PtIrCaSiGe (Pmm2, no. 25), (1+1) SL | DFT (PBEsol) | formation energy: -0.9 eV per atom
RuFe<sub>2</sub>Cr (I-4m2, no. 119) | DFT (PBEsol) (remark: doubtful) | formation energy: 0.1 eV per atom